Computed values

Q: What does the RPA on formation and cohesion (on PBEsol's orbitals) give for AlZr (space group P4/mmm)?
A: The atomisation energy per atom within the random phase approximation (RPA) is 5.07 eV atom⁻¹.

Q: What does r²SCAN+U give for Fe2NaF6 (space group P312)?
A: The atomic volume is 13.0 A^3/atom.